First-principles data

Compound; Symmetry; Theory; Result
Mn3 Ni12 Zn1; P4/mmm, tetragonal; r2SCAN; "average Mn Bader charge 0.68 e; average Ni Bader charge -0.20 e; average Zn Bader charge 0.31 e"
Ba2AgGa; P21/m; r2SCAN; "average Ba Bader charge 1.08 e; average Ag Bader charge -1.03 e; average Ga Bader charge -1.14 e"
B6 Ba7 O18 Rh1; R3̄, rhombohedral; r2SCAN; "average Ba Bader charge 1.63 e; average Rh Bader charge 1.66 e; average B Bader charge 2.39 e; average O Bader charge -1.52 e"
Pd4SnGe3; Pm; r2SCAN; "average Pd Bader charge -0.42 e; average Sn Bader charge 0.66 e; average Ge Bader charge 0.34 e"
Au1 Ca2 N1 Ni1; P4/mmm, tetragonal; r2SCAN; "average Ca Bader charge 1.40 e; average Ni Bader charge 0.07 e; average Au Bader charge -1.31 e; average N Bader charge -1.56 e"
BaSr3Zn2; C2/m; r2SCAN; "average Ba Bader charge 0.82 e; average Sr Bader charge 0.71 e; average Zn Bader charge -1.47 e"
C₁₄H₁₃BrO₄; P1̄, triclinic; r2SCAN+rVV10; "average C Bader charge 0.28 e; average H Bader charge 0.08 e; average O Bader charge -1.19 e; average Br Bader charge -0.09 e"
Hf2Rh3In2; R-3m; r2SCAN; "average Hf Bader charge 1.69 e; average Rh Bader charge -1.31 e; average In Bader charge 0.28 e"
RhPd3Sb2; Ibam; r2SCAN; "average Rh Bader charge -0.35 e; average Pd Bader charge -0.24 e; average Sb Bader charge 0.53 e"
MnGaIBr4; P-1; r2SCAN+U+rVV10; "average Mn Bader charge 1.29 e; average Ga Bader charge 1.40 e; average I Bader charge -0.57 e; average Br Bader charge -0.53 e"
Al4 Ni15 Sn1; P4/mmm, tetragonal; r2SCAN; "average Ni Bader charge -0.58 e; average Al Bader charge 2.03 e; average Sn Bader charge 0.60 e"
Bi1 Ga1 Sc2; Cmcm, orthorhombic; r2SCAN; "average Sc Bader charge 1.51 e; average Ga Bader charge -1.45 e; average Bi Bader charge -1.57 e"